Computed values

Y$_{2}$NO (R$\bar{3}$m) by DFT-PBEsol → N(E) within ~0.2 eV of E$_{F}$ 0.243 states/eV per atom, average Fermi velocity 8.104 10⁵ m/s, Hill shear modulus 113.2 GPa, E$_{Hill}$ 276.9 GPa, elastic stiffness c11 320.1 GPa, elastic stiffness c12 86.78 GPa
Pd$_{2}$In$_{3}$ (P$\bar{3}$m1) by rMS-RPBEl → N(E) within ~0.2 eV of E$_{F}$ 0.278 states/eV per atom
ordered Nb$_{0.5}$Ta$_{0.5}$S$_{1.5}$Se$_{0.5}$ (P3m1) by DFT-r2SCAN → N(E) within ~0.2 eV of E$_{F}$ 0.574 states/eV per atom
rubidium hexafluorotungstate(V) (RbWF$_{6}$) (R$\bar{3}$) by TASK (remark: doubtful: the cells may be in different spin or electronic states, so their differences needn't come from the stated change) → N(E) within ~0.2 eV of E$_{F}$ 1.449 states/eV per atom